{"formula": "Hf1 O4 Si1", "sg": "I41/amd, No. 141", "case": "phosphorus incorporated on the silicon sublattice paired with titanium incorporated on the hafnium sublattice, charge -1, spin 1, about Cs symmetry, nucleus: O with 1 Si at 1.60 Å, 1 Hf at 2.12 Å and 1 Ti at 2.13 Å, 2.13 Å from the atom with the most spin", "xc": "r²SCAN on HSE06 geometries", "oxygen-17 quadrupole coupling constant (QCC) [MHz]": -2.74, "net unpaired spin inside the atomic Voronoi polyhedron [electrons]": 0.042}
{"formula": "baddeleyite-type HfO2", "case": "sulfur incorporated on the oxygen sublattice paired with strontium incorporated on the hafnium sublattice, charge +1, spin 1/2, on the O site with 3 Hf at a mean 2.08 Å, about C1 symmetry, nucleus: O with 1 S at 2.03 Å and 3 Hf at 2.15 to 2.21 Å, 2.03 Å from the atom with the most spin", "xc": "r²SCAN on HSE06 geometries", "remark": "this charge is never the stable one", "oxygen-17 quadrupole coupling constant (QCC) [MHz]": -4.63, "net unpaired spin inside the atomic Voronoi polyhedron [electrons]": 0.212}
{"formula": "cubic Y2O3", "case": "fluorine incorporated on the oxygen sublattice paired with fluorine incorporated on the oxygen sublattice, charge -1, spin 1/2, about C1 symmetry, nucleus: O with 4 Y at 2.22 to 2.29 Å, 4.06 Å from the atom with the most spin", "xc": "r²SCAN on HSE06 geometries", "oxygen-17 quadrupole coupling constant (QCC) [MHz]": -0.89, "net unpaired spin inside the atomic Voronoi polyhedron [electrons]": 0.059}
{"formula": "rutile SnO2", "sg": "P42/mnm, No. 136", "case": "silver incorporated on the tin sublattice, charge -1, spin 1, about D2h symmetry, nucleus: O with 2 Sn at 2.02 Å and 1 Ag at 2.14 Å, 2.14 Å from the atom with the most spin, mean of 4 alike", "xc": "r²SCAN on HSE06 geometries", "oxygen-17 quadrupole coupling constant (QCC) [MHz]": 7.21, "net unpaired spin inside the atomic Voronoi polyhedron [electrons]": 0.178}
{"formula": "β-Ga2O3", "sg": "C2/m, No. 12", "case": "indium incorporated on the gallium sublattice paired with the oxygen vacancy, charge +1, spin 1/2, on the Ga site with 4 O at a mean 1.84 Å and the O site with 3 Ga at a mean 1.91 Å, about Cs symmetry, nucleus: O with 2 Ga at 1.82 to 1.92 Å and 1 In at 2.05 Å, 2.05 Å from the atom with the most spin, mean of 2 alike", "xc": "r²SCAN on HSE06 geometries", "remark": "this charge is never the stable one", "oxygen-17 quadrupole coupling constant (QCC) [MHz]": 6.41, "net unpaired spin inside the atomic Voronoi polyhedron [electrons]": 0.061}
{"formula": "monoclinic ZrO2", "sg": "P21/c, No. 14", "case": "silicon incorporated on the zirconium sublattice paired with the oxygen self-interstitial, charge -1, spin 1/2, about C1 symmetry, nucleus: O with 3 Zr at 2.01 to 2.16 Å and 1 O at 2.29 Å, 2.29 Å from the atom with the most spin", "xc": "r²SCAN on HSE06 geometries", "remark": "this charge is never the stable one", "oxygen-17 quadrupole coupling constant (QCC) [MHz]": 2.33, "net unpaired spin inside the atomic Voronoi polyhedron [electrons]": 0.035}
{"formula": "periclase (MgO)", "case": "aluminum incorporated on the magnesium sublattice paired with boron incorporated on the magnesium sublattice, charge +1, spin 1/2, about Cs symmetry, nucleus: O with 1 Al at 1.91 Å and 4 Mg at 1.99 to 2.17 Å, 2.76 Å from the atom with the most spin, mean of 2 alike", "xc": "r²SCAN on HSE06 geometries", "remark": "the sign means little, as η is near 1", "oxygen-17 quadrupole coupling constant (QCC) [MHz]": -2.52}
{"formula": "alpha-Al2O3", "sg": "R-3c", "case": "Hf on Al's site next to a vacancy of Al, charge +2, spin 2, about C1 symmetry, nucleus: O with 3 Al at 1.84 to 2.01 Å, 3.07 Å from the atom with the most spin", "xc": "r²SCAN on HSE06 geometries", "remark": "the ground state is unsure", "oxygen-17 quadrupole coupling constant (QCC) [MHz]": -10.2, "net unpaired spin inside the atomic Voronoi polyhedron [electrons]": 0.656}
{"formula": "wurtzite ZnO", "sg": "P63mc, No. 186", "case": "copper incorporated on the zinc sublattice paired with indium incorporated on the zinc sublattice, charge +1, spin 1/2, about C1 symmetry, nucleus: O with 1 Cu at 1.91 Å and 3 Zn at 1.96 to 1.99 Å, 1.91 Å from the atom with the most spin", "xc": "r²SCAN on HSE06 geometries", "oxygen-17 quadrupole coupling constant (QCC) [MHz]": -1.26, "net unpaired spin inside the atomic Voronoi polyhedron [electrons]": 0.072}
{"formula": "hexagonal GeO2", "case": "aluminum incorporated on the germanium sublattice, charge +1, spin 1, about C2 symmetry, nucleus: O with 1 Al at 1.84 Å and 1 Ge at 1.86 Å, with the most spin, mean of 2 alike", "xc": "r²SCAN on HSE06 geometries", "oxygen-17 quadrupole coupling constant (QCC) [MHz]": -10.9, "net unpaired spin inside the atomic Voronoi polyhedron [electrons]": 0.743}
{"formula": "bixbyite In2O3", "sg": "Ia-3", "case": "Zn on In's site next to Zr on In's site, charge +1, spin 1/2, on the In site with 6 O at a mean 2.19 Å and the In site with 6 O at a mean 2.19 Å, about C1 symmetry, nucleus: O with 1 Zn at 2.05 Å and 3 In at 2.19 to 2.24 Å, 2.86 Å from the atom with the most spin", "xc": "r²SCAN on HSE06 geometries", "oxygen-17 quadrupole coupling constant (QCC) [MHz]": -1.52, "net unpaired spin inside the atomic Voronoi polyhedron [electrons]": 0.055}
{"formula": "BN", "sg": "F-43m", "case": "C on B's site next to O on N's site, charge +1, spin 1/2, about C3v symmetry, nucleus: O with 3 B at 1.53 Å, part of the defect, 2.16 Å from the atom with the most spin", "xc": "r²SCAN on HSE06 geometries", "oxygen-17 quadrupole coupling constant (QCC) [MHz]": 7.46, "net unpaired spin inside the atomic Voronoi polyhedron [electrons]": 0.080}
{"formula": "C", "sg": "Fd-3m", "case": "Mg on C's site next to O on C's site, charge -1, spin 1/2, about Cs symmetry, nucleus: O with 2 C at 1.42 Å and 1 Mg at 1.75 Å, part of the defect, 2.06 Å from the atom with the most spin", "xc": "r²SCAN on HSE06 geometries", "oxygen-17 quadrupole coupling constant (QCC) [MHz]": -12.5, "net unpaired spin inside the atomic Voronoi polyhedron [electrons]": 0.087}
{"formula": "rutile TiO2", "sg": "P42/mnm, No. 136", "case": "yttrium incorporated on the titanium sublattice, charge 0, spin 1/2, about C1 symmetry, nucleus: O with 3 Ti at 1.92 to 2.05 Å, 2.75 Å from the atom with the most spin", "xc": "r²SCAN on HSE06 geometries", "remark": "the sign means little, as η is near 1", "oxygen-17 quadrupole coupling constant (QCC) [MHz]": 1.35}
{"formula": "O4 Si1 Zr1", "sg": "I41/amd, No. 141", "case": "nitrogen incorporated on the oxygen sublattice paired with yttrium incorporated on the zirconium sublattice, charge 0, spin 1, about Cs symmetry, nucleus: O with 1 Si at 1.60 Å and 2 Zr at 2.14 to 2.28 Å, 2.7 Å from the atom with the most spin, mean of 2 alike", "xc": "HSE06", "remark": "the sign means little, as η is near 1", "oxygen-17 quadrupole coupling constant (QCC) [MHz]": -2.46, "EFG asymmetry (V_xx − V_yy)/V_zz": 0.94}
{"formula": "Ga1 In1 O4 Zn1", "sg": "P2/m, No. 10", "case": "gold incorporated on the gallium sublattice, Ga and Zn ordered in rows, charge -1, spin 1/2, about Cs symmetry, nucleus: O with 1 Au at 2.07 Å and 3 In at 2.17 to 2.21 Å, 2.07 Å from the atom with the most spin", "xc": "r²SCAN on HSE06 geometries", "oxygen-17 quadrupole coupling constant (QCC) [MHz]": -3.32, "net unpaired spin inside the atomic Voronoi polyhedron [electrons]": 0.078}
{"formula": "hexagonal La2O3", "case": "germanium incorporated on the lanthanum sublattice paired with germanium incorporated on the lanthanum sublattice, charge -1, spin 1/2, about C1 symmetry, nucleus: O with 1 Ge at 1.82 Å and 3 La at 2.55 to 2.63 Å, 1.82 Å from the atom with the most spin", "xc": "r²SCAN on HSE06 geometries", "remark": "this charge is never the stable one", "oxygen-17 quadrupole coupling constant (QCC) [MHz]": -4.80, "net unpaired spin inside the atomic Voronoi polyhedron [electrons]": 0.093}
{"formula": "Hf1 O4 Zr1", "sg": "Pc, No. 7", "case": "lanthanum incorporated on the hafnium sublattice paired with yttrium incorporated on the zirconium sublattice, polar orthorhombic phase, Hf and Zr in alternate (001) planes, charge -1, spin 1/2, about C1 symmetry, nucleus: O with 2 Hf at 2.05 to 2.12 Å and 1 Zr at 2.17 Å, 2.71 Å from the atom with the most spin", "xc": "r²SCAN on HSE06 geometries", "remark": "this charge is never the stable one; the defect's images may have set the spin's place", "oxygen-17 quadrupole coupling constant (QCC) [MHz]": 0.82, "net unpaired spin inside the atomic Voronoi polyhedron [electrons]": 0.047}
{"formula": "α-quartz SiO2", "case": "germanium incorporated on the silicon sublattice paired with sulfur incorporated on the oxygen sublattice, charge -1, spin 1/2, about C1 symmetry, nucleus: O with 1 Si at 1.59 Å and 1 Ge at 1.81 Å, 1.81 Å from the atom with the most spin", "xc": "r²SCAN on HSE06 geometries", "remark": "a lower, rearranged state exists", "oxygen-17 quadrupole coupling constant (QCC) [MHz]": -5.37, "net unpaired spin inside the atomic Voronoi polyhedron [electrons]": 0.029}
{"formula": "sinoite (Si2N2O)", "case": "boron incorporated on the silicon sublattice paired with carbon incorporated on the nitrogen sublattice, charge -1, spin 1/2, about C1 symmetry, nucleus: O with 1 B at 1.49 Å and 1 Si at 1.59 Å, 2.56 Å from the atom with the most spin", "xc": "r²SCAN on HSE06 geometries", "oxygen-17 quadrupole coupling constant (QCC) [MHz]": -6.13, "net unpaired spin inside the atomic Voronoi polyhedron [electrons]": 0.031}